First-principles data

binary-encounter-Bethe (BEB) theory on G0W0 levels//ωB97X-D3(BJ) run on gaseous RuBr(CO)4, name: bromotetracarbonylruthenium (remark: not checked against measurements) finished: maximum total electron ionization cross section σ_max = 21.6 Å², peak position of the electron-impact ionization cross section = 82 eV
binary-encounter-Bethe (BEB) theory on G0W0 levels//ωB97X-D3(BJ) run on gaseous ZnMe(OCH2CF3), name: methyl(2,2,2-trifluoroethoxo)zinc (remark: this method missed its lab check) finished: maximum total electron ionization cross section σ_max = 15.0 Å²
binary-encounter-Bethe (BEB) theory on Hartree-Fock orbitals with an ωB97M-V threshold run on gaseous InOI, name: iodooxoindium (remark: this method missed its lab check) finished: maximum total electron ionization cross section σ_max = 10.6 Å²
binary-encounter-Bethe (BEB) theory on G0W0 levels//ωB97X-D3(BJ) run on gaseous OsH, name: osmium monohydride (remark: not checked against measurements) finished: maximum total electron ionization cross section σ_max = 8.09 Å², peak position of the electron-impact ionization cross section = 60 eV
binary-encounter-Bethe (BEB) theory on Hartree-Fock orbitals with an ωB97M-V threshold run on gaseous AlOBr, name: bromooxoaluminium (remark: this method missed its lab check) finished: maximum total electron ionization cross section σ_max = 8.28 Å²
binary-encounter-Bethe (BEB) theory on Hartree-Fock orbitals with an ωB97M-V threshold run on gaseous SiHClBr2, name: dibromochlorosilane (remark: this method missed its lab check) finished: maximum total electron ionization cross section σ_max = 13.5 Å²
binary-encounter-Bethe (BEB) theory on G0W0 levels//ωB97X-D3(BJ) run on gaseous Si(iPr)Cl2, name: dichloro(isopropyl)silicon (remark: this method missed its lab check) finished: maximum total electron ionization cross section σ_max = 18.9 Å²
binary-encounter-Bethe (BEB) theory on G0W0 levels//ωB97X-D3(BJ) run on gaseous PMe2(SiMe3), name: dimethyl(trimethylsilyl)phosphine (remark: this method missed its lab check) finished: maximum total electron ionization cross section σ_max = 24.1 Å²
binary-encounter-Bethe (BEB) theory on G0W0 levels//ωB97X-D3(BJ) run on gaseous SiH2Cl, name: chlorosilyl radical (remark: this method missed its lab check) finished: maximum total electron ionization cross section σ_max = 7.76 Å²
binary-encounter-Bethe (BEB) theory on G0W0 levels//ωB97X-D3(BJ) run on gaseous Co(NH2)(cod), name: amido(1,5-cyclooctadiene)cobalt (remark: not checked against measurements) finished: maximum total electron ionization cross section σ_max = 28.9 Å², peak position of the electron-impact ionization cross section = 78 eV
binary-encounter-Bethe (BEB) theory on Hartree-Fock orbitals with an ωB97M-V threshold run on gaseous LaCl3(CO), name: carbonyltrichlorolanthanum (remark: not checked against measurements) finished: maximum total electron ionization cross section σ_max = 16.9 Å², peak position of the electron-impact ionization cross section = 72 eV
binary-encounter-Bethe (BEB) theory on G0W0 levels//ωB97X-D3(BJ) run on gaseous VO2, name: vanadium dioxide (remark: not checked against measurements) finished: maximum total electron ionization cross section σ_max = 7.50 Å², peak position of the electron-impact ionization cross section = 92 eV
binary-encounter-Bethe (BEB) theory on Hartree-Fock orbitals with an ωB97M-V threshold run on gaseous SeH(NEt2), name: (diethylamido)hydridoselenium (remark: this method missed its lab check) finished: maximum total electron ionization cross section σ_max = 17.4 Å²
binary-encounter-Bethe (BEB) theory on G0W0 levels//ωB97X-D3(BJ) run on gaseous TeH(OEt), name: ethoxohydridotellurium (remark: this method missed its lab check) finished: maximum total electron ionization cross section σ_max = 13.3 Å²
binary-encounter-Bethe (BEB) theory on Hartree-Fock orbitals with an ωB97M-V threshold run on gaseous GaFBr2, name: dibromofluorogallium (remark: this method missed its lab check) finished: maximum total electron ionization cross section σ_max = 10.5 Å²
binary-encounter-Bethe (BEB) theory on Hartree-Fock orbitals with an ωB97M-V threshold run on gaseous SnEt3, name: triethyltin (remark: this method missed its lab check) finished: maximum total electron ionization cross section σ_max = 21.2 Å²
binary-encounter-Bethe (BEB) theory on G0W0 levels//ωB97X-D3(BJ) run on gaseous MoOS2, name: oxodisulfidomolybdenum (remark: not checked against measurements) finished: maximum total electron ionization cross section σ_max = 14.4 Å², peak position of the electron-impact ionization cross section = 66 eV
binary-encounter-Bethe (BEB) theory on Hartree-Fock orbitals with an ωB97M-V threshold run on gaseous Ga(EtCp), name: (ethylcyclopentadienyl)gallium (remark: this method missed its lab check) finished: maximum total electron ionization cross section σ_max = 19.3 Å²
binary-encounter-Bethe (BEB) theory on Hartree-Fock orbitals with an ωB97M-V threshold run on gaseous SnMe(NMe2)2, name: bis(dimethylamido)(methyl)tin (remark: this method missed its lab check; its ionization threshold is unsure) finished: maximum total electron ionization cross section σ_max = 22.6 Å²
binary-encounter-Bethe (BEB) theory on Hartree-Fock orbitals with an ωB97M-V threshold run on gaseous SnCl3(NC4H8), name: trichloro(pyrrolidino)tin (remark: this method missed its lab check) finished: maximum total electron ionization cross section σ_max = 23.4 Å²
binary-encounter-Bethe (BEB) theory on G0W0 levels//ωB97X-D3(BJ) run on gaseous SiH3(OMe), name: methoxysilane (remark: this method missed its lab check) finished: maximum total electron ionization cross section σ_max = 8.86 Å²
binary-encounter-Bethe (BEB) theory on G0W0 levels//ωB97X-D3(BJ) run on gaseous W(CO)5(NCMe), name: (acetonitrile)pentacarbonyltungsten (remark: not checked against measurements) finished: maximum total electron ionization cross section σ_max = 29.0 Å², peak position of the electron-impact ionization cross section = 81 eV
binary-encounter-Bethe (BEB) theory on G0W0 levels//ωB97X-D3(BJ) run on gaseous TaCl4(OPh), name: tetrachloro(phenoxo)tantalum (remark: not checked against measurements) finished: maximum total electron ionization cross section σ_max = 32.8 Å², peak position of the electron-impact ionization cross section = 72 eV
binary-encounter-Bethe (BEB) theory on Hartree-Fock orbitals with an ωB97M-V threshold run on gaseous GeMe2(iPr), name: isopropyldimethylgermanium (remark: this method missed its lab check) finished: maximum total electron ionization cross section σ_max = 17.8 Å²